{"compound": "Ti7Ge (titanium germanide)", "space_group": "Pm-3", "method": "HSE06", "density of states N(E) averaged over approximately E_F ± 0.2 eV [states/eV per atom]": 0.942}
{"compound": "Ti2AlN", "space_group": "P63/mmc", "system": "+2% uniaxial strain along [1-100]", "method": "TPSS", "density of states N(E) averaged over approximately E_F ± 0.2 eV [states/eV per atom]": 0.472}